First-principles data

compound  space group  system  experiment  theory  remark  result
La-Y-Pt-Ga compound LaYPt₄Ga₄  P4mm  -  -  PBE  doubtful  Fermi-level density of states 0.654 states/eV per atom
Y₃Sc₂AlN₆ (yttrium scandium aluminum nitride)  Cm  +0.8% biaxial strain parallel to (100)  -  r2SCAN  -  a-axis lattice constant 14.57 Å; lattice parameter b 3.285 Å; c lattice constant 6.585 Å; theoretical density 5.050 g/cc; ⟨d_NN⟩ 2.226 Å; minimum distance from Sc to its nearest neighbors 2.196 Å
ordered NiGe₀.₅Si₀.₅  P2₁  +0.5% biaxial strain parallel to (001)  -  PBEsol  -  first-shell Si bond distance (max.) 2.887 Å; relative change in the (001) interplanar spacing -0.720 %
PbMgS2  R-3m  -  -  PBEsol  -  hole conductivity effective mass (directional harmonic mean) 0.321 m_e
pyrargyrite Ag3SbS3  R3c  -2.4% biaxial strain in the (0001) plane  unstrained Ag3SbS3 (pyrargyrite, R3c): a = 11.047, c = 8.719 Å, density 5.85 g/cm³ (pure mineral)  PBEsol  -  a-axis lattice constant 10.38 Å; c lattice constant 9.494 Å; theoretical density 6.088 g/cc; ⟨d_NN⟩ 2.414 Å; minimum distance from Sb to its nearest neighbors 2.503 Å; first-shell Sb bond distance (max.) 2.503 Å
V-Mn-Sn compound V₃Mn₃Sn₂  Amm2  -  -  r2SCAN  doubtful  total magnetic moment per atom 0.57 μB per atom
ordered Ga₀.₇₅Al₀.₂₅N  Cm  -2% biaxial strain parallel to (010)  -  PBE  -  first-shell Al bond distance (max.) 1.910 Å; relative change in the (010) interplanar spacing 1.336 %
In₂TeP  Imma  external pressure of 2 GPa  -  r²SCAN+D3(BJ)  -  calculated bandgap 0.00 eV